Computed values

amorphous InGaZnO4, O atom (bonded to 2 Ga and 1 Zn; 2.77 Å from the defect) at an O vacancy (charge 0; the missing O was bonded to 3 In and 1 Ga; nearest metals In at 1.7 Å, In at 2.2 Å, Ga at 2.2 Å, In at 2.3 Å and Ga at 3.5 Å); r2SCAN (remark: not checked against measurements; a learned potential made the glass; it may ionize in a larger cell; with the core hole its sign may differ); initial-state O 1s binding-energy shift (relative to its element's mean in the defect-free film) 0.12 eV; initial-state O 1s binding-energy shift (relative to the same atom without the defect) 0.44 eV
amorphous In-Zn-O with In:Zn = 1:5, O atom (neighbours Zn at 1.93 Å (which has 4 O), Zn at 1.96 Å (4 O), In at 2.12 Å (5 O); 2.46 Å from the defect) at interstitial H (charge -1; as H on metal; nearest metals Zn at 1.6 Å, Zn at 1.7 Å, Zn at 2.7 Å, Zn at 2.8 Å and In at 2.8 Å); r2SCAN (remark: not checked against measurements; a learned potential made the glass; usually not the lowest form at this charge; without the cell's charged background, about 0.2 eV higher per unit of positive charge; with the core hole its sign may differ); initial-state O 1s binding-energy shift (relative to its element's mean in the defect-free film) -0.34 eV; initial-state O 1s binding-energy shift (relative to the same atom without the defect) -0.97 eV